{"formula": "NH₂/NH-terminated β-Si₃N₄(0001) (6.0 NH₂/nm², 6.0 NH/nm²)", "case": "etch step (*N)2(*NH)SiH + HF(g) → (*N)2(*NH)SiF + H2(g) (HF replacing H), A_cell = 1.50 nm²", "xc": "HSE06-D3(BJ)//r²SCAN+rVV10 with a ωB97M-V cluster correction", "remark": "not checked against measurements", "reactant adsorption energy (negative if bound) [eV]": -0.74}
{"formula": "hydroxylated α-Al₂O₃(0001) surface with 15.3 bridging OH groups per nm²", "case": "C atom (in a molecule with no bond to the surface; bonded to O and 2 C; one of 2 alike) of intact adsorbed acetylacetone (enol), adsorption density 0.73 nm⁻²", "xc": "r²SCAN ΔSCF on r²SCAN+rVV10 geometries", "remark": "not checked against measurements", "initial-state part of the C 1s shift (relative to C bonded to O and 2 C in gaseous Hacac, C-O 1.25 Å, C-C 1.43 to 1.50 Å) [eV]": 0.04}
{"formula": "N₂H₄ adsorbate on Rh(111) with an existing adlayer of 1.9 C5H4Me per nm²", "case": "slab cell with a surface area of 1.57 nm²", "xc": "optB88-vdW//rev-vdW-DF2", "remark": "the same calculation in rev-vdW-DF2 missed its lab check on clean surfaces", "chemisorption or physisorption energy (negative if bound) [eV]": -1.18}
{"formula": "OH-terminated α-cristobalite SiO₂(101) with 4.9 single Si-OH groups per nm²", "case": "band of the bend of OH bonded to Si (mixed with the Si-O stretch of OH bonded to Si; motion of the slab's own bonds; 5 modes per cell) at the reacting site after the step Sn-O-H* + HfCl4 → Sn-O-HfCl3* + HCl (earlier: SnCl4 binds at O-H and loses Cl as HCl, then H2O replaces the grafted group's Cl with OH, releasing HCl (three times)), 1.6 nm² per periodic cell", "xc": "PBEsol", "remark": "not checked against measurements; the product may have lower forms; rough, from few k-points", "IR band intensity per simulation cell (sum over both field directions parallel to the surface) [km/mol]": 600}
{"formula": "Si(100)-(2×1):F with one F per dimer Si atom", "case": "one impact of a neutral 5 eV F atom, vertical incidence, aimed 0.1 Å from the highest Si, line passing 0.59 Å from an F at z = +1.5 Å and 0.10 Å from an Si at z = 0 (z up from the top), slab 0 K, at the projectile's peak force", "xc": "r²SCAN", "remark": "not checked against measurements; one trajectory, not a mean", "potential energy U, with U = 0 for the slab at rest and the projectile infinitely far away [eV]": 0.20}
{"formula": "the reaction SiBr3N(CH3)2* → N(CH3)2* + SiBr3* on Mo/Si-terminated tetragonal MoSi2(110)", "xc": "harmonic transition-state theory on rev-vdW-DF2", "remark": "this method missed its lab check on barriers; only an estimate, as no saddle converged", "log10(k_rev/s⁻¹) at 300 °C, per site at unit coverages": 2.2, "log10 of the probability of reaction per surface impingement from the gas at 300 °C": 0.0}
{"formula": "dissociation of adsorbed Al(CH₃)₂Cl into adsorbed Al(CH₃)₂ and Cl on CH₃-precovered Al/Rh-terminated RhAl(110) (7.9 CH₃/nm²)", "case": "slab cell with a surface area of 1.01 nm²", "xc": "RPBE//rev-vdW-DF2", "remark": "the saddle has no imaginary mode on a rigid slab; the layer rearranges into a higher form than its reference, and a lower one may exist", "transition-state energy referenced to the vapour-phase reactant [eV]": 3.75}
{"formula": "ordered Hf₀.₅Zr₀.₅O₂", "sg": "Pc, monoclinic", "case": "La on the Zr site neighboring an O monovacancy (LaZr–VO), ferroelectric orthorhombic phase with alternating (001) planes of Hf and Zr, q = -1, at the O site neighboring 2 Zr at 2.04–2.16 Å and 1 Hf at 2.13 Å", "xc": "r²SCAN", "remark": "such values missed their lab check, which had only other elements", "Zr 3d binding energy shift relative to defect-free bulk in the initial-state approximation (single atom 2.8 Å from the defect centre) [eV]": -0.62}
{"formula": "intact Hf–O bond near the interface of non-crystalline HfO₂ on a monolayer of MoS₂", "case": "2.1 Å into the amorphous HfO2 from interface 1, total charge 0, reaction: Hf-O + HF → Hf-F + H-O", "xc": "r²SCAN+rVV10", "remark": "one path at one site in one model; not checked against measurements", "final-state energy, E_FS, with the bare neutral site and HF in the gas phase as the energy zero [eV]": -1.19}
{"formula": "amorphous InGaZnO₄ with a low mass density of 5.24 g cm⁻³", "case": "O atom (neighbours Ga at 1.83 Å (which has 4 O), Zn at 1.90 Å (3 O), In at 2.08 Å (6 O); 2.93 Å from the defect) at an O vacancy (charge 0; the missing O was bonded to 2 Ga and 2 Zn; nearest metals Ga at 1.5 Å, Ga at 1.6 Å, Zn at 2.5 Å, Zn at 3.3 Å and Zn at 3.6 Å), 1 eV broadening applied, energy calibrant: measured ZnO peak", "xc": "r²SCAN with a full core hole", "remark": "such values missed their lab check; a learned potential made the glass", "O K-edge onset energy (σ = 0.25 Mb) [eV]": 531.71, "absorption-weighted mean photon energy ⟨E⟩ at the O K edge from 528 to 548 eV [eV]": 538.64, "1st peak energy in O K-XANES (of 2 peaks) [eV]": 534.3, "energy position of oxygen K-edge XANES peak 2 of 2 [eV]": 538.0}
{"formula": "Ti", "sg": "P63/mmc", "case": "interstitial P, most stable site, P next to 6 Ti, P taken from PH3 with release of H2", "xc": "PBEsol on rescaled r²SCAN geometries", "remark": "not checked against measurements", "solution energy E_sol excluding zero-point energy [eV]": -1.05, "energy of dissolution (r2SCAN ZPVE included) [eV]": -1.21}
{"formula": "a-GaZnO (Ga:Zn = 2:1)", "case": "O atom (neighbours Ga at 1.86 Å (which has 4 O), Ga at 1.87 Å (4 O), Ga at 1.90 Å (5 O)), quenched structure 6, no defects, broadening of 1 eV, energy axis shifted so the ZnO peak matches experiment", "xc": "r²SCAN with a full core hole", "remark": "not checked against measurements; a learned potential made the glass", "O K-edge absorption cross section at the 1st of 2 peaks [Mb]": 1.26, "O K-edge absorption cross section at the 2nd of 2 peaks [Mb]": 0.99}
{"formula": "tetragonal (P4mm) PbZr₀.₅Ti₀.₅O₃(001) sandwiched between short-circuited Ag(001) electrodes", "case": "16 cation planes thick, ending in (Zr,Ti)O2 below and PbO above, ordered alloy, fcc Ag strained to fit the film, single domain, polarized away from the top interface, planes counted from the interface that the polarization points away from", "xc": "r²SCAN+rVV10", "remark": "not checked against measurements; an interface reacted", "layer-resolved out-of-plane cation–anion polar shift (cation layer 1) [Å]": 0.73, "layer-resolved out-of-plane cation–anion polar shift (cation layer 2) [Å]": 0.31, "layer-resolved out-of-plane cation–anion polar shift (cation layer 3) [Å]": 0.41, "layer-resolved out-of-plane cation–anion polar shift (cation layer 4) [Å]": 0.30, "layer-resolved out-of-plane cation–anion polar shift (cation layer 5) [Å]": 0.42, "layer-resolved out-of-plane cation–anion polar shift (cation layer 6) [Å]": 0.31}
{"formula": "CoH(PF₃)₄(g) + 2 SiCl₄(g) + 7/2 H₂(g) → CoSi₂(s) + 4 PF₃(g) + 8 HCl(g)", "xc": "RPBE//rev-vdW-DF2", "remark": "this method missed its lab check, putting depositions too far uphill", "ΔE_rxn (electronic) [eV]": 5.68, "free energy of reaction, ΔG_r, at 200 °C and a partial pressure of 1 bar for each gas [eV]": 1.19, "free energy of reaction, ΔG_r, at 300 °C and a partial pressure of 1 bar for each gas [eV]": 0.32, "free energy of reaction, ΔG_r, at 400 °C and a partial pressure of 1 bar for each gas [eV]": -0.55}
{"formula": "cubic ordered In₀.₂₅Al₀.₇₅P", "sg": "P-43m, cubic", "case": "interstitial Ag atom (Agᵢ), chemically ordered alloy", "xc": "DD-RSH-CAM", "remark": "a lower state may be missing; a charge may not be stable; a further charge may be stable; this method missed its lab check", "most positive thermodynamically stable charge state [e]": 1, "lowest charge state that is stable [e]": -1}
{"formula": "amorphous In-Ga-Zn-O (In:Ga:Zn = 1:1:2)", "case": "O atom (bonded to 2 In, 1 Ga and 1 Zn; 2.81 Å from the defect) at an O vacancy holding one H (charge -1; as H on metal; the missing O was bonded to 1 In, 1 Ga and 1 Zn; nearest metals Ga at 1.7 Å, In at 2.2 Å, Zn at 2.4 Å, Zn at 3.1 Å and Zn at 3.2 Å)", "xc": "r²SCAN", "remark": "such values missed their lab check; a learned potential made the glass; it may ionize in a larger cell; metals trap two of the electrons, and in HSE06 such forms are almost never as stable as charge +1", "C_Q(¹⁷O) [MHz]": -1.75, "electric-field-gradient (EFG) asymmetry η": 0.69}
{"formula": "diamond-cubic Ge", "sg": "Fd-3m, cubic", "case": "substitutional C dopant neighboring a substitutional N dopant (CGe–NGe), total magnetic moment 0 μB for q = -1 and 1 μB for q = -2, metastable configuration at q = -1", "xc": "HISS + one-dimensional multiphonon theory with HSE06 coupling", "remark": "it has rearranged away from the named sites; one charge is never the lowest (negative U); other routes probably dominate; such values missed their lab check badly, and real capture can be far faster", "σ_n(T = 300 K) for direct multiphonon capture of an electron at a defect of charge -1 [cm²]": 2.3e-19}
{"formula": "baddeleyite-type HfO₂", "case": "Ti on the Hf site neighboring an interstitial N atom (Ti_Hf–Nᵢ), total magnetic moment 0 μB for q = +3 and 1 μB for q = +2, metastable configuration at q = +2", "xc": "HSE06", "remark": "it has rearranged away from the named sites; such barriers missed their lab check, and real ones can be far lower", "Marcus-theory energy barrier to electron capture, initial charge +3 [eV]": 0.49}
{"formula": "conversion of H₂O₂ + W(O)₂(OH)(NHW(O)₂(OH)) to W(O)₂(OH)(NH₂) + W(O)₂(OH)(OOH) in water", "case": "1 molar in pure water, molecules treated as undissociated, explicit solvent omitted", "xc": "ωB97M-V/C-PCM//B3LYP-D4", "remark": "checked against only a few measurements", "Δ_rG(25 °C) [kJ mol⁻¹]": -34.5}
{"formula": "gas-phase silylation reaction Sb(N(CH₃)₂)3 + Si₂H₆ → Sb(N(CH₃)₂)2(SiH₃) + SiH₃N(CH₃)₂", "xc": "ωB97X-D3(BJ)", "entropy change of the reaction at 298 K and 1 bar [J/(mol K)]": 31.1, "change in zero-point energy on reaction [kJ mol⁻¹]": 3.0}
{"formula": "a-InGaO (In:Ga = 3:1)", "case": "O atom (bonded to 1 In and 2 Ga at 1.83 to 2.21 Å), sample 6, generated by quenching, no defect introduced", "xc": "LAK on r²SCAN geometries", "remark": "such values missed their lab check; a learned potential made the glass", "C_Q(¹⁷O) [MHz]": 5.53}
{"formula": "CO₂(ads) on clean Pd(111)", "case": "molecular adsorption, coverage 0.95 nm⁻²", "xc": "vdW-DF2", "remark": "the same calculation in r2SCAN+rVV10 missed its lab check", "E_slab+ads − E_slab − E_ads,free [eV]": -0.18}
{"formula": "hydrolytic cleavage of the germanium–silicon bond of the SiGe model compound Ge(SiH₃)₃-SiH₃ by H₃O⁺ in aqueous acid", "case": "1 M etchant, +3 explicit H2O, dissociative route", "xc": "r²SCAN-D4/SMD//B3LYP-D4", "remark": "this method missed its lab check", "Gibbs energy change ΔG for forming the prereaction complex from the separated reactants at 25 °C [kJ mol⁻¹]": 35.2, "Gibbs energy of the first transition state relative to the separated reactants (Ge-Si breaks and 2 H transfers, 25 °C) [kJ/mol]": 200.6, "G(intermediate) − G(separated reactants) at 25 °C (bond cleaved, no new bond in its place) [kJ mol⁻¹]": 169.4, "ΔG of TS2 vs. separated reactants (Ge–O formation, 25 °C) [kJ mol⁻¹]": 191.4, "G_rel of the product complex (25 °C, reference: infinitely separated reactants) [kJ mol⁻¹]": 65.0}
{"formula": "sphalerite ZnSe", "case": "Se on the Zn site (SeZn), net magnetization 0 μB (q = +2), 1 μB (q = +1)", "xc": "r²SCAN", "remark": "one charge would lose its carrier to a band; this method missed its lab check", "(2+/+) double donor level above the valence band [eV]": -0.09, "(2+/+) double donor level below the conduction band [eV]": 1.96}
{"formula": "interstitial hydrogen in amorphous indium gallium zinc oxide (In:Ga:Zn = 2:1:1)", "case": "171-atom cell, configuration 2, Fermi energy at the conduction band edge, ½H₂ reference", "xc": "HISS", "remark": "a learned potential made the glass; not checked against measurements", "ΔE_f of the most stable configuration among the sites, q = +1 [eV]": -0.74}
{"formula": "GaAs(110) with OH and H coadsorbed one per site on all first-layer Ga and As atoms respectively", "case": "band of the skeletal bend at Mo bonded to Cl and three O (mixed with the skeletal bend at Ga bonded to three As and O; one mode per cell) at the reacting site after the step O-H* + MoO2Cl2 → O-MoO2Cl* + HCl, 1.4 nm² per periodic cell", "xc": "r²SCAN+rVV10", "remark": "the product may have lower forms", "fraction of the band's vibrational character from the assigned motion [%]": 57}
{"formula": "cobalt interstitial in amorphous Ta₃N₅", "case": "averaged over the lowest-energy site in each cell", "xc": "HSE06 on r²SCAN geometries", "remark": "not checked against measurements; a learned potential made the glass", "(3+/2+) triple donor level above the valence band [eV]": 0.57, "(2+/+) double donor level above the valence band [eV]": 1.90}
{"formula": "the gas-phase protolysis Ir(OH)3F3 + H2O → Ir(OH)4F2 + HF", "xc": "ωB97M-V//ωB97X-D3(BJ)", "remark": "this method missed its lab check on activation energies; strong spin-orbit coupling is left out", "ΔH‡(298 K) from separated reactants on the quartet surface [kJ mol⁻¹]": 132.4}
{"formula": "SiC", "sg": "P63mc", "case": "interstitial N at the C core of the basal 90° Shockley partial, 4H polytype, Burgers vector 1/3⟨1-100⟩, line along ⟨11-20⟩, glide plane (0001), core structure: glide set, with the single-period reconstruction, one defect per 12.3 Å of line", "xc": "r²SCAN", "remark": "this method missed its lab check in Si; the core shifts or is rebuilt, so it depends on the defects' spacing", "binding energy to the dislocation (positive = attractive) at a Fermi level 0.51 eV above the VBM [eV]": 6.72, "binding energy to the dislocation (positive = attractive) at a Fermi level 2.07 eV above the VBM [eV]": 5.36}
{"formula": "rhombohedral perovskite LaAlO₃", "case": "O monovacancy (VO), net magnetization 0 μB (q = +2), 1 μB (q = +1)", "xc": "HISS", "remark": "such values missed their lab check", "0 K emission peak width (FWHM) for capture of a VBM hole by the +1 charge state [eV]": 0.54}
{"formula": "the reaction Si2H6* → SiH3SiH2* + H* on Si-terminated HfSi(210) (axes b < c < a)", "xc": "harmonic transition-state theory on RPBE//rev-vdW-DF2", "remark": "an adsorbate has partly split", "log10 of the forward rate constant in s⁻¹ at 200 °C": 8.8, "log10 of the forward rate constant in s⁻¹ at 300 °C": 9.6, "log10 of the forward rate constant in s⁻¹ at 400 °C": 10.2, "log10(k_rev/s⁻¹) at 300 °C, per site at unit coverages": 8.1}
{"formula": "gas-phase dissociative ionization e⁻ + Hf(OMe)4(NMe3) → Hf(OMe)4 + NMe3⁺ + 2 e⁻", "xc": "ωB97M-V//ωB97X-D3(BJ)", "remark": "not checked against measurements", "E_th (thermochemical, 0 K) [eV]": 8.53}